DFT results

Si-site Co at the commensurate tetragonal WSi2(110)/TiN(111) heterointerface, Ti-terminated on the TiN side (site of lowest segregation energy, one solute atom per 0.71 nm², near-coincidence match of 4:9 surface cells, in-plane rotation 0.2°, misfit accommodated by straining TiN 1.2% and 0.4%) was studied in r2SCAN meta-GGA (remark: an idealized interface, with no sites tried inside the TiN; may not be fully relaxed), where its shortest Co–Si interatomic distance involving the solute equals 2.46 angstrom, its shortest Co–Ti interatomic distance involving the solute equals 2.56 angstrom, its shortest Co–W interatomic distance involving the solute equals 2.66 angstrom, its shortest Co–N interatomic distance involving the solute equals 3.34 angstrom, its atoms-in-molecules (AIM) charge of the Co solute atom equals -0.37 e and its Hirshfeld-partitioned magnetic moment of solute Co equals 1.63 Bohr magnetons.

Within r2SCAN meta-GGA, Si-site Co at the commensurate tetragonal MoSi2(110)/TiN(111) heterointerface, Ti-terminated on the TiN side (site of lowest segregation energy, one solute atom per 0.71 nm², near-coincidence match of 4:9 surface cells, in-plane rotation 0.1°, misfit accommodated by straining TiN 0.9% and 0.6%) (remark: an idealized interface, with no sites tried inside the TiN) is found to have a shortest Co–Si interatomic distance involving the solute of 2.48 angstrom, a shortest Co–Ti interatomic distance involving the solute of 2.56 angstrom, a shortest Co–Mo interatomic distance involving the solute of 2.67 angstrom, a shortest Co–N interatomic distance involving the solute of 3.34 angstrom, an atoms-in-molecules (AIM) charge of the Co solute atom of -0.38 e and a Hirshfeld-partitioned magnetic moment of solute Co of 1.73 Bohr magnetons.